r²SCAN+rVV10 predicts that monoclinic Br3 Pb3 Sb1 (space group P21/m) has a calculated energy band gap of 0.90 eV.